Computed values

Co6In2CN (Fm-3m) by PET-OMat-S (machine-learned potential) -> formation energy from the elements 0.0 eV/atom
TmBi2O4Br (No. 123) by r2SCAN meta-GGA -> formation energy from the elements -2.1 eV/atom
SrRh2B2 (Fddd) by r2SCAN meta-GGA -> formation energy from the elements -0.6 eV/atom
CaMg3O4 (Cmmm) by BEEF-vdW -> formation energy from the elements -2.8 eV/atom